1. alpha-quartz SiO2 [P3221], P on O's site, charge -1: r2SCAN (remark: such values missed their lab check) initial-state O 1s core-level binding-energy shift relative to the perfect crystal, averaged over 2 atoms 3.2 Å from the defect center -1.21 eV, O 1s initial-state CLS (binding-energy scale, perfect-crystal reference) of one atom at a distance of 3.3 Å from the defect centre -1.01 eV, O 1s initial-state CLS (binding-energy scale, perfect-crystal reference) of one atom at a distance of 3.5 Å from the defect centre -0.75 eV
2. bare Ru(0001) surface, reaction HfCp(NMe2)3 → Hf(C5H5)(NMe2)2* + NMe2* (HfCp(NMe2)3 = (cyclopentadienyl)tris(dimethylamido)hafnium) at a full inhibitor layer of pyridine (bound by pyridine → pyridine*; 2.5 per nm²), 1.57 nm² cell, gas at 10 Pa: transition-state theory on optB88-vdW//r2SCAN+rVV10 (remark: not checked against measurements; the inhibitors move aside, over an unknown barrier; with estimated vibrations) log10 of the first-order rate constant for reaction of the adsorbed species, in s⁻¹, at 250 °C -5.7
3. InGaZnO4 quenched into the amorphous state at 270 K ps⁻¹, In atom (with a share of the trapped electrons; neighbours O at 2.07, 2.20, 2.33 and 2.39 Å; nearest metal In at 2.76 Å; 3.21 Å from the defect) at interstitial H (charge -1; as a hydroxyl; nearest metals In at 2.5 Å, In at 2.5 Å, In at 2.8 Å, Zn at 2.8 Å and In at 3.0 Å): LAK ΔSCF on r2SCAN geometries (remark: not checked against measurements; a learned potential made the glass; metals trap two of the electrons, and in HSE06 such forms are almost never as stable as charge +1; without the cell's charged background, about 0.2 eV higher per unit of positive charge) ΔEB(In 3d) with respect to the pristine-film In average -0.32 eV
4. ZrOsGe [P-62m], r2SCAN structure: HSE06 + Boltzmann transport with a constant relaxation time (remark: the same calculation in r2SCAN missed its lab check on Hall coefficients for a constant mean free path; a component's sign depends on the scattering that is assumed; so anisotropic that a polycrystal's value can lie far from the mean) ordinary Hall coefficient R0 at 295 K in a weak field parallel to a (negative for electron-like carriers) 0.891 ×10⁻¹⁰ m³/C, ordinary weak-field Hall coefficient at 295 K with the field along the c axis (negative for electron-like carriers) -20.2 ×10⁻¹⁰ m³/C, ordinary Hall effect (OHE) coefficient averaged over orientations at 295 K (weak field, negative for electrons) -6.14 ×10⁻¹⁰ m³/C
5. the (411) twin boundary in C11b WSi2: PBEsol (remark: not checked against measurements; the cut leaves faces that lie above the crystal's plain ones) work of separation (W_sep) 4.03 J m⁻²
6. MnP-type RuP: RPBE//rev-vdW-DF2 (remark: has imaginary modes; only collinear orders in a small cell were searched) total magnetic moment per formula unit 0.00 μ_B, highest magnetic moment on any atom 0.12 μ_B
7. Mn at the coincidence-site interface joining Mo(001) to TiN(001), substituting on the most open Mo site, one solute atom per 0.79 nm², matched at 8:9 surface cells, rotated by 45°, TiN strained by -0.7% and -0.7%: r2SCAN (remark: not checked against measurements; an idealized interface, with no sites tried inside the TiN) E_seg vs. substitutional solute in bulk Mo (E_seg < 0: segregation favored) -0.04 eV
8. β-Si3N4(0001) with 6.0 OH and 6.0 NH per nm², reaction O-H* + Hf(NMe2)4 → O-Hf(NMe2)3* + HNMe2 (Hf(NMe2)4 = tetrakis(dimethylamido)hafnium), 1.50 nm² cell, gas at 10 Pa: transition-state theory on r2SCAN+rVV10 (remark: this method missed its lab check on sticking probabilities; a lower path may exist; the slab has a lower form) log10 of the back-reaction rate constant in s⁻¹ at 250 °C 7.3, log10 of the reaction probability per surface collision at 250 °C 0.0
9. amorphous Al2O3 with 7.2 OH per nm², reaction O-H* + Mo(PhEt)2 → O-Mo(PhEt)(PhEt·H)* (Mo(PhEt)2 = bis(ethylbenzene)molybdenum) at a full inhibitor layer of (dimethylamino)trimethylsilane (bound by SiMe3(NMe2) + H* → SiC3H9* + C2H7N; 2.7 per nm²), less one molecule per cell,, 1.11 nm² cell, gas at 10 Pa: transition-state theory on rev-vdW-DF2//r2SCAN+rVV10 (remark: not checked against measurements; crowded by its periodic images; one patch of a glass that a learned potential made; the product can fall back, so it assumes a further step that takes 1 s; the slab has a lower form; with estimated vibrations) log10 of the net turnover frequency in s⁻¹ at 150 °C, neglecting competing reactions -21.9, log10 of the net turnover frequency in s⁻¹ at 250 °C, neglecting competing reactions -20.9, log10 of the net turnover frequency in s⁻¹ at 350 °C, neglecting competing reactions -20.1
10. one Pd atom on free-standing pristine graphene, at 4% biaxial tension, where it lands, in a periodic sheet of 72 atoms: r2SCAN+rVV10 electron work function at the surface on the atom's side 4.23 eV
11. beta-Ga2O3 [C2/m], H on O's site, threefold (two tetrahedral Ga neighbors) O site, charge +1, no free-carrier scattering, 1e20 defects/cm³: PBEsol (partly with r2SCAN force constants) + T-matrix and Boltzmann transport (remark: the same calculation in r2SCAN missed its lab check on dopants that give free carriers; the defect's scattering is probably a little low; the longest shear waves are probably too slow) mode-averaged phonon-defect scattering rate at 1 THz with only the interatomic force constants (IFCs) perturbed 0.21 ns⁻¹
12. gas-phase electron-impact dissociative ionization CF2BrCF2Br + e⁻ → Br⁺ + CF2BrCF2 + 2e⁻, parent molecule: 1,2-dibromotetrafluoroethane: ωB97M-V//ωB97X-D3(BJ) thermodynamic energy threshold E_thr at 0 K 14.53 eV
13. Al-site P in the Σ5 (310)/[001] symmetric tilt GB of RuAl with the CsCl structure, 3.55 solute atoms per nm²: r2SCAN d_min(P-Ru) 2.25 angstrom, d_min(P-Al) 2.81 angstrom, extra boundary-normal displacement of the grains compared with the clean boundary (positive = expansion) -0.09 angstrom
14. an isolated pair of neutral Cd and Tl atoms, lowest electronic state found, classical scattering by the repulsive part of the potential, by centre-of-mass energy: scalar-relativistic MP2 (remark: not checked against measurements) σMT(E = 100 eV) 5.86 Å², σMT(E = 300 eV) 3.86 Å²
15. amorphous Al2O3 capped with amorphous HfO2, O atom (bonded to 3 Hf at 2.06 to 2.12 Å; 1.5 Å from the defect's centre; 5.9 Å into the amorphous HfO2 from the interface) at interstitial H (charge +1; 4.7 Å into the amorphous HfO2 from the interface) in a stack: HSE06 (remark: one small model of the interface) ground-state IAO charge of O -0.78 e
16. the gas-phase reaction WOCl4(SMe2) → WOCl4 + Me2S: r2SCAN-D4//PBE0-D3(BJ) (remark: this method missed its lab check) BDE at 298 K 65.9 kJ/mol
17. amorphous In-Ga-Zn oxide (In:Ga:Zn = 1:1:4), O atom (bonded to 1 In and 3 Zn at 1.95 to 2.12 Å), defect-free, quenched sample 4: LAK on r2SCAN geometries (remark: such values missed their lab check; a learned potential made the glass) ¹⁷O QCC (C_Q) 1.20 MHz
18. bare Ir(111), surface Ir atom (bonded to 9 Ir, and to C and Ru of the adsorbate; 0.2 Å above the adsorbate-free surface's top heavy atom; one of 2 alike) beside intact adsorbed RuCp2, coverage 0.98 per nm²: r2SCAN ΔSCF on r2SCAN+rVV10 geometries (remark: its lab check passed, but had no case like this; partly dissociated, with a bond stretched by over 18%; at best metastable, as a reacted form is lower) BE(Ir 4f7/2) relative to the Fermi edge with single-line experimental calibration 60.49 eV, Ir 4f7/2 binding energy shift relative to the substrate peak -0.31 eV, Ir 4f7/2 initial-state shift vs. the substrate line -0.44 eV, final-state component of the Ir 4f7/2 CLS (referenced to the substrate line) 0.13 eV
19. F atom loss from gaseous VOF3 to form VOF2: CCSD(T)//ωB97X-D3(BJ) (remark: not checked against measurements; some of this molecule's thresholds have a large triples correction) BDE at 0 K 5.10 eV
20. heavily gallium-doped silicon (Fd-3m, 3.12% of sites substituted, 1.5×10²¹ cm⁻³), periodic array of neutral dopants, at the undoped r2SCAN lattice: r2SCAN (remark: not checked against measurements) calculated strain-only band gap change ΔEg on doping 0.007 eV
21. interlayer of chlorine (7 atoms/nm²) sandwiched between two (0001) surfaces of C40-type VSi2, listed from the bottom up, close-packed rows parallel: PBEsol + Landauer transport (remark: the same calculation in r2SCAN missed its lab check on sharp joins of pure metals; an idealized interface; its magnetic state is unsure) specific resistance (resistance × area) 9.90 fΩ m², mean reflection coefficient for electrons 81.3 %, Landauer–Büttiker conductance per unit area 0.08206 ×10¹⁵ S/m²
22. gas-phase dissociation SnH2(vinyl) → SnH2 + C2H3: CCSD(T)//ωB97X-D3(BJ) (remark: not checked against measurements) BDE at 0 K 2.06 eV
23. gas-phase dissociative ionization e⁻ + AlH(NMe2) → AlH + NMe2⁺ + 2 e⁻: B2GP-PLYP-D3(BJ)//ωB97X-D3(BJ) (remark: not checked against measurements; a ground state's spin is unsure; the ion is taken intact, though it has a lower isomer) thermodynamic energy threshold E_thr at 0 K 11.37 eV
24. ferroelectric t-PbTiO3(001) (P4mm) between (001)-oriented platinum plates with no voltage across them, 17 cation planes thick, ending in PbO, fcc Pt strained to fit the film, abrupt single-domain model, with La in place of all the outermost cations at its top interface, polarized toward the top interface: RPBE on r2SCAN+rVV10 geometries (remark: not checked against measurements; carriers spilled into the film in r2SCAN+rVV10, so barriers and fields reflect a pinned band edge, not the interface) change in electron barrier height at the top interface relative to the stoichiometric interface -1.14 eV